- zinc-blende Si0.5Sn0.5, neutral V_Sn, supercell of 32 atoms: HSE06 calculated width of the largest electronic gap close to EF 0.240 eV, calculated E_LUMO − E_HOMO 0.000 eV